With HSE, we obtain for interstitial O near the a-Al2O3/a-InGaZnO4 interface (0.5 Å inward from interface 2 in amorphous InGaZnO4, bonded to 1 O + 1 Zn at q = +2 and to 1 Al + 2 In + 1 Zn at q = -2) (remark: one site in one model; not converged with the cell's size; this method missed its lab check) a spacing of the (q/q−1) and (q+1/q) charge transition levels, U_eff = ε(q/q−1) − ε(q+1/q), at q = +1 of 0.96 eV.